{"formula": "MoPd", "sg": "R-3m", "xc": "PET-OMAD-S (machine-learned potential)", "relative total energy (Pmma phase taken as zero) [meV atom⁻¹]": 120.5}